With transition-state theory on optB88-vdW//r2SCAN+rVV10 (no better than guessing on published processes), we obtain for the initial uptake of MoCl5 after the inhibitor butyl(dimethylamino)dimethylsilane (100 Pa; a full layer wherever it stays) on clean Mo(110) compared with amorphous SiO<sub>2</sub> with an OH density of 4.1 nm⁻² (partial pressure of the precursor: 10 Pa) (remark: r2SCAN+rVV10 missed its lab check on sticking probabilities; first steps on ideal surfaces, not a film's selectivity; one patch of a glass that a learned potential made; the slab has a lower form; this approach missed its lab check on selectivity; uptake on Mo(110) is rough; uptake on SiO2 is rough) an orders of magnitude by which uptake on Mo(110) is faster than on SiO<sub>2</sub> at 250 °C of 8.8 and an orders of magnitude by which uptake on Mo(110) is faster than on SiO<sub>2</sub> at 400 °C of 7.8.